[r²SCAN ΔSCF] low-density a-InGaZnO4 model with ρ = 5.24 g·cm⁻³, O atom (neighbours In at 2.05 Å (which has 4 O), In at 2.08 Å (5 O), In at 2.13 Å (6 O)), quenched structure 8, no defects (remark: not checked against measurements; a learned potential made the glass): ΔBE(O 1s) relative to the O mean in the defect-free film = -0.21 eV
[RPBE on r²SCAN geometries] VN in P-6m2, Al atom occupying a vanadium lattice site (remark: not checked against measurements; a structure wasn't relaxed in its final electronic state): solution energy of Al relative to bulk Al and bulk V = 2.29 eV